DFT results

Compound & Symmetry & System & Theory & Remark & Surface energy [J/m2] \\
\hline
Au2 Mg4 Ni1 & #166 & (10$\bar{1}$0) face, film thickness 6.4 Å & r²SCAN+rVV10 & - & 1.32 \\
Fe1 Nb1 Ru2 & #123 & (110) face, film thickness 4.4 Å & mBEEF & doubtful: it includes the strain energy of another functional's geometry & 2.21 \\
barium chromate(VI) & #63 & (001) face, film thickness 7.9 Å & GGA-PBEsol & - & 0.23 \\
Cu1 La2 Si2 Zn1 & #187 & (11$\bar{2}$0) face, film thickness 4.2 Å & AM05 & doubtful: it includes the strain energy of another functional's geometry & 1.45 \\